Computed values

Rb2K2MgBi2 [R-3m], on the lattice of Rb2K2CdBi2 / GGA-PBEsol (remark: doubtful: the gap is so narrow that the bands may be inverted) / direction-averaged hole mass m_h (harmonic mean): 1.306 m_e
V₃Cr₃Sb₂ [R32, no. 155], 20 GPa / HSE / calculated E_gap: 0.00 eV
Ta₄Mo₃ [I4/mmm, no. 139] / r²SCAN-L / density of states N(E) averaged over approximately E_F ± 0.2 eV: 0.894 states/eV per atom
VMnAl2 [P4/mmm], +3% biaxial strain in the (001) plane / OFR2 / magnetic moment per atom: 0.51 μB/atom
kotulskite (PdTe) [P63/mmc] / GGA-PBEsol / K_0: 117 GPa
MnNiGe [P6₃/mmc, no. 194], AFM ↑↑↓↓ / GGA-PBEsol / magnetic moment per atom: 0.00 μB/atom
ordered Mg₀.₁₂₅Hg₀.₈₇₅S₀.₆₂₅Se₀.₃₇₅ [P3m1, no. 156] / SevenNet-0 (machine-learned potential) (remark: without LO-TO splitting) / highest phonon wavenumber at q = 0 (without LO–TO splitting): 308 cm^-1
Mo₅Sb₄ [I4/m, no. 87] / MACE-MPA-0 (machine-learned potential) (remark: without LO-TO splitting) / highest phonon wavenumber at q = 0 (without LO–TO splitting): 209 cm^-1
Pd₃CoPtNi₇ [Pmm2, no. 25], lattice parameters set to Fe₃CoPtNi₇ values / GGA-PBEsol / calculated E_gap: 0.00 eV
GaAlBSb3 [Cc], P1 order with 71% unlike pairs / GGA-PBEsol / heat of formation: 0.11 eV/atom
MgPb₃Se₂Te₂ [R3m, no. 160] / PET-OMat-S (machine-learned potential) / heat of formation: -0.60 eV/atom
Ga₄AlInN₆ [Cmmm, no. 65], uniaxial [001] strain of +1.6% / evGW0@r²SCAN / calculated direct band gap: 2.610 eV